Simulation summary

Calculations on W at the Ga position (W_Ga) in gallium nitride (charge +1, spin 1, about C3v symmetry, nucleus: Ga with 4 N at 1.93 to 1.99 Å, 3.16 Å from the atom with the most spin, mean of 3 alike) with PBEsol on HSE06 geometries (remark: the isotropic part lacks core polarization) yield an isotropic ⁶⁹Ga hyperfine coupling a of 81.3 MHz and an axial ⁶⁹Ga hyperfine coupling b (A∥ = a + 2b) of 2.84 MHz.
Calculations on the Be–Li complex (Be_Ga–Li_i) in beta-gallium(III) oxide (charge +1, spin 1/2, on the Ga site with 4 O at a mean 1.84 Å, about Cs symmetry, nucleus: Ga with 6 O at 1.91 to 2.08 Å, 2.08 Å from the atom with the most spin, mean of 2 alike) with r2SCAN on HSE06 geometries (remark: the isotropic part lacks core polarization; in a test radical the isotropic part was over 25% off the all-electron value) yield an isotropic ⁶⁹Ga hyperfine coupling a of -55.7 MHz and an axial ⁶⁹Ga hyperfine coupling b (A∥ = a + 2b) of 0.50 MHz.